Compound	Space group	System	Functional	Remark	Result	expt.
Pb2Zr3B4	P-3m1, No. 164	-	r2SCAN+rVV10	-	enthalpy of formation -0.73 eV atom⁻¹	-
(10-14)-oriented TaScC2 surface	R-3m, No. 166	slab: large	r²SCAN	-	energy of hydrogen adsorption with the regularized-restored SCAN (r²SCAN) functional -0.75 eV; energy of chlorine adsorption with the regularized-restored SCAN (r²SCAN) functional -0.83 eV; r2SCAN adsorption energy of H relative to that of Cl 0.07 eV	-
In3Au7Pd8	Cmmm, No. 65	-	vdW-DF-cx	-	enthalpy of formation -0.32 eV atom⁻¹	-
(100)-oriented SnPtZr surface	F-43m, No. 216	-	r²SCAN	on (100), next to Pt	energy of dissociatively adsorbed H2 with adjacent fragments, using the r²SCAN functional -0.84 eV	-
PbLi2S2	P-3m1, No. 164	-	an optimally tuned hybrid with spin-orbit coupling	-	computed band gap Eg 2.47 eV	-
Rb2WSb6O24I2	P-3m1, No. 164	-	HSE06+D3	-	average volume per atom 14.2 A^3/atom	-
RbLiBa2Th4CO3F12	Cmmm	-	r2SCAN+rVV10	-	average volume per atom 15.2 A^3/atom	-
wurtzite GaP	P63mc, No. 186	-	GGA-PBEsol	-	G-modulus 52 GPa; Young's modulus of elasticity 130 GPa	GaP (F-43m): shear modulus 56.5 GPa, Young's modulus 142 GPa
AgSbSe2	R-3m	-	r2SCAN+rVV10	-	net spin moment 0.00 μ_B/atom	-
Ag6Mn5FeF36	P-1	-	r2SCAN+U	the magnetic order is undecided	largest local moment 3.96 μ_B; spontaneous magnetization 0.25 T; spin polarization ratio at the Fermi energy (absolute value) 100 %; min(E_non-FM) − EFM -39 meV per magnetic atom	-
(031)-oriented Ir2Os surface	Immm, No. 71	-	r2SCAN+rVV10	-	WF 5.54 eV	-
MgCoPt2	P4/mmm	-	r²SCAN	-	net spin moment 0.00 μ_B/atom	-
(001)-oriented Bi4GaTa13Cs surface	Pmmm, No. 47	-	r²SCAN	-	WF 1.14 eV	-
YSiTe3	R-3, No. 148	-	r2SCAN+rVV10	-	mass density 5.01 g/cc; decomposition energy (negative if stable) 6 meV atom⁻¹; cohesive energy per atom 4.24 eV atom⁻¹	-
Sc5Te4Se4	P1, No. 1	-	r2SCAN+rVV10	-	mass density 4.95 g/cc; decomposition energy (negative if stable) 66 meV atom⁻¹; cohesive energy per atom 4.82 eV atom⁻¹; density of states at the Fermi level 0.29 per eV per atom	-
TaCsAs2	C2/c, No. 15	-	r2SCAN+rVV10	-	mass density 5.37 g/cc; decomposition energy (negative if stable) 256 meV atom⁻¹; cohesive energy per atom 4.19 eV atom⁻¹	-
monoclinic YBO3	-	H at an interstitial site	the study of a defect (r2SCAN, against HSE06's band edges)	-	defect formation enthalpy at mid-gap EF under the growth conditions most favourable to the defect 1.77 eV	-
W3Ba4O12	R-3m, No. 166	-	r²SCAN	-	largest local moment 0.50 μ_B; spontaneous magnetization 0.00 T; spin polarization ratio at the Fermi energy (absolute value) 0.00 %; min(E_non-FM) − EFM -15 meV per magnetic atom	-
Sr2BaONF	Pnma, No. 62	-	HSE	-	net spin moment 0.00 μ_B/atom	-
PbVTa2HfB4	Immm, No. 71	-	r²SCAN	-	net spin moment 0.00 μ_B/atom	-
V2AlO4	P2/m, No. 10	-	r²SCAN	-	G-modulus 117 GPa; Young's modulus of elasticity 279 GPa	-
3C-SiC	F-43m, No. 216	-	HSE	-	computed direct gap Eg^dir 5.72 eV; mass density 3.24 g/cc; decomposition energy (negative if stable) -275 meV atom⁻¹	smallest direct gap 6.0 eV (3C, 298 K), density 3.17 g/cm³ (β, fcc)
AuSn2Se4	R-3m	-	r2SCAN+rVV10	-	mass density 6.59 g/cc; decomposition energy (negative if stable) 115 meV atom⁻¹; cohesive energy per atom 3.34 eV atom⁻¹; density of states at the Fermi level 0.37 per eV per atom	-
ZrIn3Sc2CuNa4S12	C2/m, No. 12	-	r2SCAN+rVV10	-	G-modulus 32 GPa; Young's modulus of elasticity 81 GPa	-
ScAuS2	R-3m, No. 166	P dopant on a S site	the study of a defect (r2SCAN, along one configuration coordinate)	-	RT width of the acceptor PL band 0.34 eV; Huang-Rhys factor of the defect 9.1	-
Ni2Nb	Immm, No. 71	-	r²SCAN	-	mass density 9.09 g/cc; decomposition energy (negative if stable) 48 meV atom⁻¹; cohesive energy per atom 5.43 eV atom⁻¹; density of states at the Fermi level 0.69 per eV per atom	-
Pt6IrNbB	P4/mcc, No. 124	-	r2SCAN+rVV10	-	B0 257 GPa	-
Ru5Si3	Pbam, No. 55	-	r²SCAN	-	B0 268 GPa	-
SnZr2C MAX phase	-	-	r²SCAN	-	mass density 7.19 g/cc; cohesive energy per atom 6.44 eV atom⁻¹; density of states at the Fermi level 0.39 per eV per atom	density 7.2 g/cm³ (theoretical density from lattice parameters)
(01-18)-oriented Rh9Y2Sr surface	R-3m, No. 166	-	r²SCAN	-	WF 3.83 eV	-
Zn7BeSe8	F-43m	-	HSE	-	computed band-gap energy (incl. SOC) 2.58 eV	-
GaPd7As2	I4/mmm, No. 139	-	r²SCAN	-	mass density 10.09 g/cc; decomposition energy (negative if stable) 31 meV atom⁻¹; cohesive energy per atom 4.16 eV atom⁻¹; density of states at the Fermi level 0.29 per eV per atom	-